Simulation summary

- scheelite zirconium germanate (001) surface: the study of adsorption in HSE06+D4 (starting from r2SCAN's structures) energy of adsorption of H2O from the D4-corrected HSE06 hybrid functional -0.99 eV, energy of adsorption of NH3 from the D4-corrected HSE06 hybrid functional -1.12 eV, adsorption energy of H2O relative to that of NH3 at the HSE06-D4 level 0.13 eV
- magnesium germanium arsenide (MgGeAs2) [I-42d, No. 122], (110) slab: the study of adsorption in HSE06+D4 (starting from r2SCAN+rVV10's structures) energy of adsorption of H2O from the D4-corrected HSE06 hybrid functional -1.39 eV
- WIr2Zn (001) surface [P4/mmm, No. 123], slab: large: the study of adsorption in HSE06+D4 (starting from r2SCAN's structures) (remark: on one of two sides that nearly tie) energy of adsorption of H2O from the D4-corrected HSE06 hybrid functional -0.55 eV, adsorption energy of H2O relative to that of NH3 at the HSE06-D4 level 0.594 eV
- zinc blende beryllium telluride (110) surface, slab: large: the study of adsorption in HSE06+D4 (starting from r2SCAN+rVV10's structures) energy of adsorption of H2O from the D4-corrected HSE06 hybrid functional -1.29 eV
- GdTa3O9 (10-2) surface [P2_1/m, No. 11]: the study of adsorption in HSE06+D4 (starting from r2SCAN+U's structures) energy of adsorption of H2O from the D4-corrected HSE06 hybrid functional -0.97 eV, energy of adsorption of NH3 from the D4-corrected HSE06 hybrid functional -1.11 eV, adsorption energy of H2O relative to that of NH3 at the HSE06-D4 level 0.15 eV
- TlFe(BO3)2 (10-14) surface [R-3, No. 148]: the study of adsorption in HSE06+D4 (starting from r2SCAN's structures) energy of adsorption of H2O from the D4-corrected HSE06 hybrid functional -1.06 eV, energy of adsorption of NH3 from the D4-corrected HSE06 hybrid functional -1.34 eV, adsorption energy of H2O relative to that of NH3 at the HSE06-D4 level 0.28 eV